Task: estimate the DD-PBE0 on HSE06 geometries result for C on N's site next to Mg on B's site in BN (space group F-43m) (charge -1, spin 1/2, about C3v symmetry, nucleus: B with 4 N at 1.56 to 1.57 Å, 2.71 Å from the atom with the most spin, mean of 3 alike).
Answer: isotropic ¹¹B hyperfine coupling a -0.06 MHz, axial ¹¹B hyperfine coupling b (A∥ = a + 2b) 1.11 MHz, quadrupole coupling eQVzz/h of ¹¹B 0.07 MHz and net spin on the atom (in its Voronoi cell) -0.001 electrons